Computed values

| formula | symmetry | case | theory | result | measured |
|---|---|---|---|---|---|
| P₃Y₄ | #65 | - | r2SCAN+rVV10 | formation enthalpy -1.59 eV/atom | - |
| Rb2Nb2P2S11 | P21/m | - | r2SCAN+rVV10 | calculated density 2.97 g/cm^3; formation energy ΔEcp relative to the most competing phases -11 meV per atom; cohesive energy Ec 4.24 eV/atom | - |
| Mg₂MnO₆Ti | #146 | - | GGA-PBE | formation enthalpy -2.53 eV/atom | - |
| CaNiSi | #62 | - | GGA-PBE | calculated density 4.07 g/cm^3; formation energy ΔEcp relative to the most competing phases 59 meV per atom; cohesive energy Ec 4.26 eV/atom; D(EF) 0.60 per eV per atom | - |
| LuAl(BO3)2 | C2 | - | r²SCAN | net magnetic moment μ 0.00 μB per atom | - |
| SrAl2UO6 | Pmn21 | - | r²SCAN | calculated density 7.43 g/cm^3; formation energy ΔEcp relative to the most competing phases 71 meV per atom; cohesive energy Ec 6.51 eV/atom | - |
| Ca2CrO3 | Immm | - | HSE | computed Eg (direct) 2.79 eV; calculated density 3.89 g/cm^3; formation energy ΔEcp relative to the most competing phases 39 meV per atom | - |
| Ni₃Pd₂Sb₃Sr | #63 | - | r²SCAN | net magnetic moment μ 0.00 μB per atom | - |
| Cs3AlCl6 | Fm-3m | - | HSE | computed Eg (direct) 6.16 eV | - |
| perovskite O₃ScV | - | - | r²SCAN | average volume per atom 10.2 Å^3/atom | - |
| Mn₂O₅V | #15 | - | r2SCAN+U | max. atomic moment 4.11 Bohr magnetons; magnetization 0.00 T; FM stabilisation energy against the most favourable competing order -12.5 meV per magnetic atom | - |
| CdCl2-type Cl₂Co | - | - | r2SCAN+rVV10 | calculated density 3.22 g/cm^3; formation energy ΔEcp relative to the most competing phases 17 meV per atom; cohesive energy Ec 3.59 eV/atom | density 3.36 g/cm³ (hexagonal, 298 K), cohesive energy 3.47 eV per atom |
| beta-Ca₃N₂ | - | - | r2SCAN, quasi-harmonic to first order | mean linear thermal expansion coefficient at 300 K from r2SCAN 9.6 ppm/K; r²SCAN mean coefficient of linear thermal expansion (CLTE) between 300 and 1000 K 10.9 ppm/K; r2SCAN Grüneisen parameter γ at 300 K 1.10 | - |
| Au₂Ca₃In | #65 | - | r²SCAN | calculated density 6.96 g/cm^3; formation energy ΔEcp relative to the most competing phases 26 meV per atom; cohesive energy Ec 3.32 eV/atom; D(EF) 0.52 per eV per atom | - |
| Li₃O₄V | #13 | - | GGA-PBE | calculated density 3.24 g/cm^3; cohesive energy Ec 5.11 eV/atom | - |
| CuNi₂O₃ | #5 | - | r2SCAN+U | calculated density 6.77 g/cm^3; formation energy ΔEcp relative to the most competing phases 36 meV per atom | - |
| F₆Mg₂Sn | #162 | - | r²SCAN | calculated density 3.83 g/cm^3; formation energy ΔEcp relative to the most competing phases 64 meV per atom; cohesive energy Ec 4.62 eV/atom | - |
| Ni₇O₈ | #65 | - | r2SCAN+U | calculated density 6.28 g/cm^3; formation energy ΔEcp relative to the most competing phases 9 meV per atom | - |
| HfP2S2 | P-3m1 | - | r2SCAN+rVV10 | average volume per atom 21.7 Å^3/atom | - |
| Cl₁₄Co₃Tl₈ | #46 | - | r2SCAN+U+rVV10 | calculated density 5.32 g/cm^3; formation energy ΔEcp relative to the most competing phases 18 meV per atom | - |
| Zr2Pd2In | P4/mbm | - | r²SCAN | net magnetic moment μ 0.00 μB per atom | - |
| AcUC₂H | #74 | - | GGA-PBE | calculated density 9.93 g/cm^3; formation energy ΔEcp relative to the most competing phases 220 meV per atom; cohesive energy Ec 5.62 eV/atom; D(EF) 0.30 per eV per atom | - |
| LiNaSe | #62 | - | r2SCANh | computed VBM–CBM gap 3.82 eV | - |
| CaGa₂Pd₃ | #191 | - | r²SCAN | net magnetic moment μ 0.00 μB per atom | - |
| CdTe₂ | #113 | - | HSE | computed Eg (direct) 1.84 eV | - |
| antifluorite K₂Se | - | - | HSE | computed Eg (direct) 3.20 eV | - |
| GaMn₃N | #221 | - | r²SCAN | calculated density 6.48 g/cm^3; formation energy ΔEcp relative to the most competing phases -17 meV per atom; cohesive energy Ec 3.87 eV/atom; D(EF) 0.52 per eV per atom | - |
| CoKO₈Pt₃ | #166 | - | r²SCAN | net magnetic moment μ 0.00 μB per atom | - |
| FeN | #186 | double counting: following, kelvin: 600 | PBEsol+DMFT at 600 K, paramagnetic | paramagnetic DMFT band gap 1.1 eV; maximum single-axis long-lived local moment of the paramagnetic phase from DMFT 4.3 Bohr magnetons; maximum root-mean-square z component of the instantaneous local moment in DMFT 4.34 Bohr magnetons | - |
| Ag₂Ca | #74 | - | r²SCAN | calculated density 6.15 g/cm^3; formation energy ΔEcp relative to the most competing phases -27 meV per atom; cohesive energy Ec 2.89 eV/atom; D(EF) 0.36 per eV per atom | - |
| F₃Ni₂O | #38 | - | r2SCAN+U | computed Eg (direct) 1.05 eV | - |
| HfO2 | P4/nmm | - | HSE | net magnetic moment μ 0.00 μB per atom | - |